First-principles data

Within DFT-r2SCAN, Cd-site Sb in zinc-blende CdTe [F-43m] (in the q = +1 charge state) (remark: such values missed their lab check, which had only other elements) is found to have an initial-state ΔEB(Te 3d) w.r.t. perfect crystal (avg. of 3 atoms at r = 3.0 Å from defect center, lower-valued of 2 site types at this r) of 0.53 eV, an initial-state Te 3d core-level binding energy shift relative to the pristine crystal for an atom 3.0 Å from the defect center (higher value of 2 inequivalent site types at that distance) of 0.60 eV and a ΔEB(Cd 3d) relative to the perfect crystal (initial state, mean of 11 atoms 4.7 Å from the defect centre) of 0.30 eV.